DFT results

Crystal	Symmetry	Case	Method	Remark	Result
Ir(111) with a quarter monolayer of O adsorbed at fcc hollows in a (2×2) pattern	-	surface O atom (bonded to H and 2 Ir; 0.4 Å above the adsorbate-free surface's top heavy atom) beside the adsorbed product of the step RuCp2 → C10H9Ru* + H* (RuCp2 dissociates at a C-H bond of a ring), adsorbate coverage of 0.98 per nm²	r2SCAN ΔSCF on r2SCAN+rVV10 geometries	its lab check passed, but had no case like this; the product may have lower forms	binding energy of the O 1s photoemission line (zero at the Fermi level, calibrated using one measured line) 530.31 eV
N_Al defect 2.1 Å beneath the Al/Ru-terminated (110) surface of RuAl	-	N does not stay on-site when relaxed	rev-vdW-DF2	metastable, as a structure with a displaced host atom lies over 1 eV lower	height h of N above the top atoms of the bare surface -2.16 Å; N off-centering distance 1.32 Å; nearest N–Ru separation 1.88 Å; nearest N–Al separation 1.97 Å; atoms-in-molecules (AIM) charge of nitrogen -1.16 e; largest shift in a host atom's position 0.40 Å
Ti-doped In2O3 (Ia-3, 6.25% of In sites substituted, 1.9×10²¹ cm⁻³)	-	charge-neutral periodic doping, site bonded to 6 oxygen atoms, cell fixed to the undoped r2SCAN lattice, dopant site symmetry 2, no spin-orbit interaction	HSE06 on r2SCAN geometries	not checked against measurements; another form is close in energy, and other methods may prefer it	E_F relative to the CB edge 1.569 eV
Si(100)-(2×1), with one Cl on each dimer atom	-	reaction SiCl4 → SiCl3* + Cl* (opening one of the surface's Si-Si bonds), 1.18 nm² cell, gas at 10 Pa	transition-state theory on r2SCAN+rVV10	this method missed its lab check on sticking probabilities; the product can fall back, so it assumes a further step that takes 1 s	common logarithm of the net per-site reaction rate in s⁻¹ at 150 °C, competition from other reactions ignored -43.1; common logarithm of the net per-site reaction rate in s⁻¹ at 250 °C, competition from other reactions ignored -34.8; common logarithm of the net per-site reaction rate in s⁻¹ at 350 °C, competition from other reactions ignored -29.3; common logarithm of the net per-site reaction rate in s⁻¹ at 450 °C, competition from other reactions ignored -26.5
the gas-phase dissociative ionization e⁻ + CuCl → Cu + Cl⁺ + 2 e⁻	-	-	B2GP-PLYP-D3(BJ)//ωB97X-D3(BJ)	not checked against measurements	thermochemical threshold at 0 K 16.53 eV
WC	P-6m2	slip by [0001] on (01-10)	DFT-r2SCAN	-	magnitude of the slip vector 2.836 Å
V_O–F complex near the a-SiO2/a-InGaZnO4 interface	-	3.3 Å into the a-InGaZnO4 from interface 1	HISS	one site in one model; shallow levels aren't counted	stable defect charge from VBM to CBM of amorphous InGaZnO4 1 e
gaseous WBr4⁺	-	doublet, cation of: tungsten tetrabromide	ωB97X-D3(BJ)	-	distance from central W to ligand Br 2.315 Å; min ∠Br-W-Br 108 degrees; ∠(Br–W–Br)_max 113 degrees
electron-impact ion-pair formation from gas-phase CrCl4 giving CrCl3⁺ and Cl⁻	-	-	PBE0-D3(BJ)//ωB97X-D3(BJ)	not checked against measurements	thermochemical threshold at 0 K 9.13 eV
cadmium telluride	#216	under uniaxial tension along [111], all other stress components relaxed	DFT-r2SCAN	-	volumetric strain at a tensile strain of 15% 8.6 %; volumetric strain at a tensile strain of 15.7% 9.2 %; volumetric strain at a tensile strain of 16.2% 9.8 %; volumetric strain at a tensile strain of 16.9% 10.6 %; volumetric strain at a tensile strain of 17.5% 11.4 %
amorphous indium-zinc oxide (1:1 In:Zn)	-	O atom (bonded to 4 In at 2.10 to 2.18 Å), defect-free quenched configuration #2	LAK on r2SCAN geometries	such values missed their lab check; a learned potential made the glass; the sign means little, as η is near 1	¹⁷O NMR quadrupolar coupling parameter C_Q 1.45 MHz
inward diffusion of O at the Ru/Si-terminated CsCl-type RuSi(110) surface	-	1.4 oxygen atoms nm⁻², surface to subsurface (depth ≤ 2.15 Å), most stable site in each region	BEEF-vdW + harmonic transition-state theory on rescaled rev-vdW-DF2 geometries and vibrations	not checked against measurements	base-10 logarithm of the rate constant in s⁻¹ at 200 °C -23.7; base-10 logarithm of the rate constant in s⁻¹ at 300 °C -17.4; base-10 logarithm of the rate constant in s⁻¹ at 400 °C -12.9
gaseous MgH(vinyl)	-	name: hydrido(vinyl)magnesium	ωB97M-V without VV10//ωB97X-D3(BJ)	-	net dipole moment 0.43 D
methylated amorphous SiO2 with 2.8 × 10¹⁴ Si-CH3/cm² and 1.4 × 10¹⁴ OH/cm² (SiOCH model)	-	reaction O-H* + MoCl5 → O-MoCl4* + HCl at a full inhibitor layer of bis(dimethylamino)dimethylsilane (bound by SiMe2(NMe2)2 + H* → SiC4H12N* + C2H7N; 0.7 per nm²), at a gas pressure of 10 Pa, in a 1.45 nm² simulation cell	transition-state theory on optB88-vdW//r2SCAN+rVV10	not checked against measurements; its electronic state is in doubt; one patch of a glass that a learned potential made; the adsorbed precursor is ionized, so this holds only at about one per cell; the slab may have a lower form; with estimated vibrations	common logarithm of the net per-site reaction rate in s⁻¹ at 250 °C, competition from other reactions ignored -13.6; common logarithm of the net per-site reaction rate in s⁻¹ at 400 °C, competition from other reactions ignored -10.8; common logarithm of the net per-site reaction rate in s⁻¹ at 550 °C, competition from other reactions ignored -8.9
stepped (0001) surface of 4H-SiC (bilayer step height), all other surface sites capped by H	-	reaction SiCl3CH3(g) → SiCl2CH3* + Cl* (dissociative adsorption; SiCl2CH3 goes to the C atom and Cl to the Si atom) at an atom of a step's edge and the lower terrace's nearest (bare C and bare Si), 2.62 nm² simulation cell	RPBE//r2SCAN+rVV10	r2SCAN+rVV10 missed its lab check on barriers	energy barrier measured from the adsorbed state 0.29 eV; E_TS − E(separated reactants) 0.82 eV; reverse reaction barrier 1.60 eV; maximum uphill energy along the reaction pathway, from any state to any later one 0.82 eV
Mo on an outer site of N in free-standing monolayer MoSi2N4	-	-	r2SCAN+rVV10 + SOC	such values missed their lab check	acceptor level (0/-) above E_v 1.93 eV; acceptor level (0/-) below E_c -0.02 eV; (0/-1) transition level referenced to vacuum -3.55 eV